DFT results

bare monoclinic ZrO2(-111), ordered monolayer of the alcohol C12H26O (R-OH → RO* + H*, R = dodecyl, H* on a surface anion) by BEEF-vdW on rev-vdW-DF2 geometries (remark: this kind of calculation missed its lab check; at one density or more, protons moved, so the layer isn't quite the equation's product) -> most favorable packing density by energy per molecule (2.25 or 4.51) 2.25 molecules/nm²
amorphous In-Ga-Zn oxide (In:Ga:Zn = 5:1:3), O atom (bonded to 2 In and 1 Ga; 2.47 Å from the defect) at an O vacancy (charge +2; the missing O was bonded to 4 In; nearest metals In at 2.1 Å, In at 2.4 Å, In at 2.5 Å, In at 2.6 Å and Zn at 3.7 Å) by HSE06 on r2SCAN geometries (remark: such values missed their lab check; a learned potential made the glass) -> ¹⁷O C_Q 6.84 MHz
Li–S pair (neutral atoms, isolated), pair energy minus the sum of the isolated-atom energies, lowest state found by scalar-relativistic LDA (remark: not checked against measurements) -> interatomic potential at 0.05 Å 9861.8 eV, interatomic potential at 0.07 Å 6305.8 eV, interatomic potential at 0.1 Å 3761.8 eV, interatomic potential at 0.125 Å 2649.3 eV, interatomic potential at 0.15 Å 1960.1 eV, interatomic potential at 0.2 Å 1195.0 eV
Hf0.5Zr0.5O2 in the polar orthorhombic Pca2_1 structure with Y replacing 6.25% and Sc replacing 6.25% of the cations, charge-balanced by vacancies on 3.12% of the O sites, fully relaxed Hf14Zr14Y2Sc2O62 supercell, one special quasi-random structure by r²SCAN (remark: not checked against measurements; the polar phase is strongly distorted) -> orientationally averaged ε∞ 4.75